LiMnI₄ (P2₁/c)
functional: r²SCAN+rVV10
max. atomic moment: 4.01 μ_B
magnetization: 0.00 T
energy by which FM order is favored over the best competing order: -7 meV per magnetic atom